CaLuPd2 (Fm-3m)
functional: PBEsol
formation energy: -0.75 eV/atom

orthorhombic sodium cuprate(III) (No. 63)
functional: r²SCAN with independent particles and HSE06's gap, where absorption reaches 1 per μm
remark: by direct transitions alone, 0.73 eV above the indirect gap
photon energy at which absorption reaches 1 per μm: 3.21 eV

ZrCuSi (Pnma)
functional: r²SCAN+rVV10, from the optical spectrum
plasma energy of the free electrons: 3.17 eV

trigonal VCuBe4 (No. 164)
functional: r²SCAN
formation energy: -0.18 eV/atom

Ra2SmTaO6 (Fm-3m)
functional: r²SCAN
density: 9.07 g/cm³
energy above competing phases: -74 meV/atom

rhombohedral Li2LaAl4 (No. 166)
functional: PBEsol
magnetic moment: 0.00 μB/atom

monoclinic double perovskite Sr2LuTaO6
functional: r²SCAN, of the electrons alone, at long wavelengths
refractive index: 2.029
birefringence: 0.009

Ni6SbTe2 (I4mm)
functional: PBEsol
logarithmic mean energy of the phonons that couple: 14.3 meV
product of λ and the phonons' mean square energy: 78 meV²

tetragonal Tl4AgTe2I (No. 140)
functional: HSE06 with spin-orbit coupling
band gap by HSE06 with spin-orbit coupling: 0.08 eV
inversion energy by HSE06 (negative if inverted): 0.08 eV
topological band gap by HSE06: 0.00 eV

hexagonal erbium orthoaluminate (No. 194)
functional: HSE06
remark: 4f levels left out
calculated least direct gap: 5.93 eV

hexagonal ZrNi2Zn (No. 194)
functional: r²SCAN
resistivity at 300 K: 20.4 μΩ cm

orthorhombic Sr2Cu3O5 (No. 71)
functional: r²SCAN
width of the clear window above the lowest plasmon: 0.58 eV
width of the hyperbolic range of photon energy: 2.37 eV
chroma C*: 20
lightness L*: 66
redness a*: -6
yellowness b*: 19